Calculated properties

PBEsol run on orthorhombic Mg2CdAu3Zn2 (Immm) finished: calculated band gap = 0.0 eV
HSE12 run on monoclinic ordered Ge0.25Si0.75 (P2/m) finished: calculated band gap = 1.2 eV
HSE06 run on orthorhombic ScRuGa (Imma) finished: calculated band gap = 0.0 eV
HSE06 run on monoclinic Mg2Cd2STe3 (Cm) finished: calculated band gap = 2.1 eV
LDA run on Ta2NbV3C3 (P3m1) finished: calculated band gap = 0.0 eV
PBEsol run on monoclinic Ba2AgCuS4 (C2/m), constrained to the Sr2AgCuS4 lattice finished: calculated band gap = 0.0 eV
HSE06 run on tetragonal LuAgF4 (P4/mmm) finished: calculated band gap = 4.6 eV
r2SCAN+SOC run on monoclinic Na2AcYS4 (P2/m), at 4.5 GPa finished: calculated band gap = 2.5 eV